First-principles data

[rev-vdW-DF2] subsurface interstitial N in the ferromagnetic Co(0001) slab, 2 N adatoms per cell (4.2 nm⁻²), the most weakly bound one moved to its preferred site between 2.15 and 4.3 Å deep while the rest remain adsorbed: Δz of N from the topmost clean-surface atoms (positive outward) = -2.90 Å, N–Co nearest-neighbour distance = 1.83 Å, nearest-neighbor N–N distance between this atom and the rest of the layer = 5.49 Å, N Bader charge = -1.06 e, Δm of the slab = -3.9 μ_B